[r²SCAN molecular dynamics] Si(110)–H (one H per top Si atom) modified by 9.6 nm⁻² of added H, recoil ejection of H from the surface, 1.25 nm² slab at 0 K, outermost H with 1 bond to substrate Si, launched at 3.933 eV along the outward normal, single run: E⊥(H) at t = 2.07 fs = 2.78 eV, E⊥(H) at t = 4.78 fs = 1.28 eV, E⊥(H) at t = 8.86 fs = 0.56 eV, E⊥(H) at t = 14.74 fs = 0.27 eV
[DFT-r2SCAN] anatase TiO2 (I41/amd), Y on Ti's site next to interstitial H, charge 0, C1 but nearly Cs symmetry, local vibrational mode: the 2nd highest of 2, a bend or wag of H across its bond to O: ¹⁶O → ¹⁸O isotope shift of the harmonic frequency for an O atom 0.97 Å from the defect H atom = -2.0 cm^-1
[DFT-r2SCAN] amorphous In-Ga-Zn-O (In:Ga:Zn = 2:1:1), O atom (bonded to 1 In and 2 Ga; to 2 In and 2 Ga without the defect; 2.60 Å from the defect) at an O vacancy holding two H (charge +2; as one H on metal and a hydroxyl; the missing O was bonded to 1 In, 2 Ga and 1 Zn; nearest metals Ga at 1.7 Å, Zn at 2.0 Å, In at 2.2 Å, Ga at 2.9 Å and In at 3.8 Å) (remark: not checked against measurements; a learned potential made the glass; without the cell's charged background, about 0.2 eV higher per unit of positive charge; with the core hole its sign may differ): O 1s binding energy shift in the initial-state approximation, relative to the O mean in the pristine film = 0.00 eV, defect-induced initial-state shift in the O 1s binding energy of the same atom = -0.42 eV
[HSE06 at r²SCAN's lattice] zinc-blende silicon carbide, O–C defect pair (O_C–C_Si), 3C polytype, charge +2, C3v symmetry, local vibrational mode: the only one, 2-fold degenerate (remark: may lie within the host's longitudinal optical band): harmonic frequency ω = 1044 cm^-1
[DFT-PBEsol] β-Si3N4(0001) surface terminated with 6.0 NH2 and 6.0 NH per nm², band of the bend of NH bonded to two Si (2 modes per cell) at the reacting site before the step N-H* + B2H6 → N-B2H5* + H2, 1.5 nm² surface cell (remark: not checked against measurements; rough, from few k-points): total in-plane IR intensity per cell (both components added) = 400 km/mol
[RPBE] nickel at the coincidence-lattice interface between the (111) face of Rh and the (001) face of TiN, Γ = 1/1.00 atoms/nm², 16:11 interface supercell, twisted by 4.3°, TiN lattice strained 2.4% and -0.8% (remark: the same calculation in r2SCAN missed its lab check; an idealized interface, with no sites tried inside the TiN): free-surface minus interface segregation energy per solute atom (Rice-Wang, negative = embrittling), with the solute on the TiN fracture surface = 1.85 eV
[DFT-r2SCAN] Ta (tantalum metal) (P4_2/mnm, no. 136), bound vacancy–carbon pair, most stable inequivalent Ta site, C coordinated by 7 Ta, host Ta relaxed off their lattice sites: energy quantum of the softest of the three localised carbon vibrations with the host held fixed = 45 meV, C vibrational energy ħω (middle of three modes, frozen host lattice) = 52 meV, highest vibrational mode energy ħω of C (host atoms fixed) = 93 meV
[r²SCAN ΔSCF on r²SCAN+rVV10 geometries] bare MgO(100), surface Mg atom (bonded to 5 O, and to F of the adsorbate; 2.2 Å below the adsorbate-free surface's top heavy atom; one of 2 alike) beside reacted hexafluorobutadiene (split into C4F5 (on Mg and O) and F (on Mg)), coverage 0.71 per nm² (remark: its lab check passed, but had no case like this; its calibration, in a metal, may not carry over; other products may be lower): binding energy Eb of the magnesium 2p3/2 level with respect to the vacuum level of the surface without adsorbates (calibrated to one measured line) = 53.54 eV